Computed values

DFT-PBEsol run on GeSe, two-dimensional (2D) nanosheet, uniaxial ε = +4.8% along the shortest lattice translation (remark: doubtful: the k-points may have missed a band edge, or a crossing of bands) finished: calculated band gap = 0.6 eV
PBE0 run on HfSnS4 (P-3m1), under biaxial strain of +1.2% in the (0001) plane finished: calculated band gap = 2.4 eV
GW (G0W0 from PBE) run on ordered Ga0.25Al0.75As (Pm) finished: calculated band gap = 1.8 eV [observed: Ga0.25Al0.75As (alloy, F-43m): band gap = 2.0 eV (300 K, indirect, Schottky barrier photoresponse)]
DFT-PBEsol run on ZrSiC2 (R3m) finished: calculated band gap = 0.9 eV